{"compound": "Nb diffusion along the (10-11)[1-210] symmetric tilt grain boundary in hcp Ru", "method": "PBEsol", "remark": "the same calculation in r2SCAN missed its lab check", "migration barrier of the pair of substitutional Nb and a vacancy on Ru sites (along [1-210]) [eV]": 2.00, "migration barrier of the pair of substitutional Nb and a vacancy on Ru sites (along [10-1-2]) [eV]": 2.76}